Calculated properties

crystal, space group, case, functional, remark, result
monoclinic HfO2, P21/c, "Al on Hf's site next to Sr on Hf's site, in its lowest form at each charge", DFT (r2SCAN), not checked against measurements, "lowest eigenvalue of the elastic dipole tensor in charge state -3, with the Fermi level at the VBM (positive for lattice expansion) 2.5 eV; intermediate principal component of the defect elastic dipole in charge state -3, Fermi energy at the valence-band maximum, positive for a defect that expands the host 10.9 eV; highest elastic dipole principal value for the defect with charge -3, Fermi level at the top of the valence band (expansion positive) 28.8 eV"
4H-silicon carbide, -, "(Hᵢ + Mg_Si) complex, most stable configuration of each charge state", DD-r2SCAN, not checked against measurements, "lowest eigenvalue of the elastic dipole tensor in charge state -1, with the Fermi level at the VBM (positive for lattice expansion) 11.1 eV; intermediate principal component of the defect elastic dipole in charge state -1, Fermi energy at the valence-band maximum, positive for a defect that expands the host 15.4 eV; highest elastic dipole principal value for the defect with charge -1, Fermi level at the top of the valence band (expansion positive) 18.1 eV"
wurtzite gallium nitride, "P6₃mc, no. 186", "(Beᵢ + Mn_Ga) complex, most stable configuration of each charge state", hybrid DFT (HSE06), not checked against measurements, "lowest eigenvalue of the elastic dipole tensor in charge state +2, with the Fermi level at the VBM (positive for lattice expansion) 6.1 eV; intermediate principal component of the defect elastic dipole in charge state +2, Fermi energy at the valence-band maximum, positive for a defect that expands the host 12.7 eV; highest elastic dipole principal value for the defect with charge +2, Fermi level at the top of the valence band (expansion positive) 13.1 eV"
alpha-quartz GeO2, P3121, "N on O's site next to P on Ge's site, in its lowest form at each charge", DD-r2SCAN, not checked against measurements, "lowest principal value of the force dipole tensor at defect charge q = 0 (positive when it dilates the crystal) -4.2 eV; middle principal value of the elastic dipole tensor P_ij at q = 0 (positive = expands the crystal) -2.1 eV; P_1 in the 0 charge state (elastic dipole principal values ordered P_1 ≥ P_2 ≥ P_3, positive for dilatation of the crystal) -0.4 eV"